Task: estimate the DFT-r2SCAN result for TiSi (Cmcm).
Answer: volume 14.8 Å³/atom

Q: What does DFT-r2SCAN give for AlNb3P6O24 (R3, no. 146)?
A: The mean Bader basin volume (Al) is 3.2 Å³, the mean Bader basin volume (Nb) is 8.8 Å³, the mean Bader basin volume (P) is 2.8 Å³ and the mean Bader basin volume (O) is 16.3 Å³.